Computed values

Task: estimate the HSE06 + transition-state theory with a kT/h prefactor result for an O vacancy near the interface of amorphous SiO2 on amorphous InGaZnO4 (1.3 Å into the amorphous InGaZnO4 from interface 1, total charge +1, reaction: H in the O vacancy → the vacancy + H on a nearby anion) (remark: one path at one site in one model; the products have a lower arrangement; not checked against measurements).
Answer: log10 of the zero-point-corrected reverse rate per second (at 125 °C) 7.5 and log10 of the zero-point-corrected reverse rate per second (at 400 °C) 9.9

Q: What does r2SCAN + transition-state theory with a kT/h prefactor give for an N DB with two Al back bonds and one Ga back bond near the SiO₂/Al₀.₂₅Ga₀.₇₅N interfaces on the polar faces (0.8 Å into the Al0.25Ga0.75N from interface 2, the N face, (000-1), of Al0.25Ga0.75N against SiO2, total charge 0, reaction: N• + H2 → N-H + H) (remark: one path at one site in one model; not checked against measurements)?
A: The log10 of the zero-point-corrected reverse rate per second (at 125 °C) is 6.5 and the log10 of the zero-point-corrected reverse rate per second (at 400 °C) is 9.4.

Q: What does RPBE + transition-state theory with a kT/h prefactor give for a Si dangling bond (backed by one Ge, one O and one Si) near the interface of HfO2/SiO2 on Si0.75Ge0.25(001) strained to Si (0.6 Å into the Si0.75Ge0.25 from interface 1, the upper (001) face of Si0.75Ge0.25 against SiO2, total charge 0, reaction: Si• + HF → Si-F + H) (remark: one path at one site in one model; the released atom ends up bonded, not free; not checked against measurements)?
A: The log10 of the zero-point-corrected reverse rate per second (at 125 °C) is -6.4 and the log10 of the zero-point-corrected reverse rate per second (at 400 °C) is 1.7.

Task: estimate the HSE06 + transition-state theory with a kT/h prefactor result for a regular O atom near the interface of amorphous HfO2 on amorphous In3GaZn2O8 (2.1 Å into the amorphous HfO2 from interface 2, total charge +1, reaction: O-H → H on another O, sought towards the channel's middle) (remark: one path at one site in one model; not checked against measurements).
Answer: log10 of the zero-point-corrected reverse rate per second (at 125 °C) 7.9 and log10 of the zero-point-corrected reverse rate per second (at 400 °C) 10.2

Task: estimate the LC-ωPBE + transition-state theory with a kT/h prefactor result for a C dangling bond (three Si back bonds) near the interface of SiO₂ with the polar faces of 4H-SiC (0.8 Å into the 4H-SiC from interface 2, the C face, (000-1), of 4H-SiC against SiO2, total charge 0, reaction: C• + H2 → C-H + H) (remark: one path at one site in one model; the products have a lower arrangement; the same calculation in HSE06 missed its lab check).
Answer: log10 of the zero-point-corrected reverse rate per second (at 125 °C) 10.4 and log10 of the zero-point-corrected reverse rate per second (at 400 °C) 11.7

Q: What does HSE06 + transition-state theory with a kT/h prefactor give for an As dangling bond (backed by two Ga and one As) near the interface of Al2O3 on As-terminated GaAs(001) (1.6 Å into the GaAs from interface 2, the lower As-terminated (001) face of GaAs against Al2O3, total charge 0, reaction: As• + H2 → As-H + H) (remark: one path at one site in one model; the bonds that change differ from those named; the released atom ends up bonded, not free; not checked against measurements)?
A: The log10 of the zero-point-corrected reverse rate per second (at 125 °C) is 10.5 and the log10 of the zero-point-corrected reverse rate per second (at 400 °C) is 11.7.

Q: What does HSE06 + transition-state theory with a kT/h prefactor give for a Si dangling bond (backed by two Si and one Ge, a model of the Pb1 centre) near the interface of SiO₂ on Si₀.₅Ge₀.₅(001) with the in-plane lattice parameter of the Si₀.₅Ge₀.₅ fixed to that of Si (1.0 Å into the Si0.5Ge0.5 from interface 1, total charge +1, reaction: Si-H → bare Si + H in a nearby bond) (remark: one path at one site in one model; this method missed its lab check)?
A: The log10 of the zero-point-corrected reverse rate per second (at 125 °C) is 6.1 and the log10 of the zero-point-corrected reverse rate per second (at 400 °C) is 9.1.

Task: estimate the HSE06 + transition-state theory with a kT/h prefactor result for an O vacancy near the interface of Si4O5N2 on Si(001) (0.3 Å into the amorphous Si4O5N2 from interface 1, total charge 0, reaction: Si-Si + HF → Si-F + H-Si) (remark: one path at one site in one model; not checked against measurements).
Answer: log10 of the zero-point-corrected reverse rate per second (at 125 °C) -21.0 and log10 of the zero-point-corrected reverse rate per second (at 400 °C) -6.9